DFT results

r²SCAN shifted to the HSE06 gap predicts that V2Li2O5F2 (space group Cc, monoclinic) has a static refractive index n(0) of 2.10, a high-frequency dielectric constant of 4.42, a refractive index at a wavelength of 589 nm of 2.22, a long-wavelength birefringence of 0.208, a Δn(589 nm) of 0.242 and a νd of 12.